Within r2SCAN, interstitial Si in VSi2 (P6222) (remark: this method missed its lab check on diffusion in compounds) is found to have a migration barrier perpendicular to the c axis of 0.85 eV, an activation energy for diffusion in the basal plane (formation + migration), stoichiometric crystal at 300 °C of 5.41 eV, a migration barrier along c of 0.85 eV and a Q∥c (formation plus migration), stoichiometric crystal at 300 °C of 5.41 eV.

diffusion of the Al interstitial or interstitialcy along the Σ5 (210)[001] symmetric tilt grain boundary in diamond-cubic Si (defect charge state +1) was studied in DD-PBE0 (remark: not checked against measurements; no finite-size charge correction), where its migration barrier along [001] equals 0.59 eV and its migration barrier along [1-20] equals 1.49 eV.

the Ti vacancy on Al/Ti-terminated D022 Al3Ti(112) (unreconstructed) was studied in PBEsol (remark: the same calculation in r2SCAN missed its lab check on pure metals' adatoms; uses lower magnetic states in which it wasn't relaxed; this ideal face wouldn't be stable in equilibrium), where its migration barrier along [11-1] equals 4.24 eV.

Within HSE06, N_i migration in 3C-SiC (path: the lowest for long-range travel, charge +1) (remark: a change of spin could lower the barrier; not checked against measurements) is found to have an activation energy for migration of 2.72 eV, a migration volume ΔVm = ∂Em/∂P of -1.5 Å³, a rate of change of the diffusion barrier with equibiaxial tensile strain in the (001) plane, lowest value over orientations of -53 meV/%, a rate of change of the diffusion barrier with equibiaxial tensile strain in the (001) plane, highest value over orientations of 196 meV/%, a smallest signed change in migration barrier per unit tensile strain over all orientations, uniaxial stress along [110] of -63 meV/% and a (∂Em/∂ε)_max over orientations, uniaxial stress along [110], tension positive of 134 meV/%.